Rb2CsNbO4 [Aem2] was studied in revPBE0, where its computed band gap equals 5.6 eV. Within PBEsol+DMFT, YPd2 [Fd-3m] is found to have a computed band gap of 0.0 eV. MnPdN2 [I-42d] (-3.6% uniaxial deformation along [100]) was studied in DFT-PBEsol, where its computed band gap equals 0.0 eV. Within evGW0@r²SCAN, ordered Si0.5Ge0.4Sn0.1 [Imm2] (under 6 GPa) is found to have a computed band gap of 0.5 eV.